Zr₂MoPd [P4/mmm], on the lattice of Ta2MoPd; PBEsol; D(E) averaged from about 0.2 eV below to about 0.2 eV above EF: 0.580 states/eV per atom; average band velocity magnitude at EF: 3.538 10⁵ m/s
Sc₂Rh₃In₂ [R3̄m]; optB88-vdW; D(E) averaged from about 0.2 eV below to about 0.2 eV above EF: 0.501 states/eV per atom